formula & space group & case & functional & result \\
\hline
La4AuSn & P2_1/m & 119Sn Mössbauer spectrum & r2SCAN & Sn quadrupole splitting -0.22 mm/s; electric field gradient Vzz at Sn 2.65 ×10²¹ V/m²; asymmetry parameter η of the Sn EFG tensor 0.38 \\
Ba2AuSn & P2_1/m & 197Au Mössbauer spectrum & r2SCAN & Au quadrupole splitting 4.40 mm/s; electric field gradient Vzz at Au 37.9 ×10²¹ V/m²; asymmetry parameter η of the Au EFG tensor 0.77 \\